First-principles data

Q: What does r²SCAN give for PuDyK$_2$O$_6$ [Fm$\bar{3}$m, no. 225]?
A: The volume per atom is 15.3 Å³/atom.

Q: What does r²SCAN give for Pt$_2$ErSi [Pnma, no. 62]?
A: The real part of the dielectric function at 633 nm is 7.1 and the dielectric loss factor ε″ at 633 nm wavelength is 21.

Q: What does r²SCAN give for BeZnSe$_2$ [P3m1, no. 156]?
A: The E above hull is 48 meV/atom, the cohesive energy is 3.43 eV per atom and the crystallographic density D$_x$ is 4.83 g/cm3.

Task: estimate the r²SCAN result for Ir$_2$NiSc$_3$ [P$\bar{3}$m1, no. 164].
Answer: resistivity–mean free path product along the worst axis 26.7 ×10⁻¹⁶ Ω m²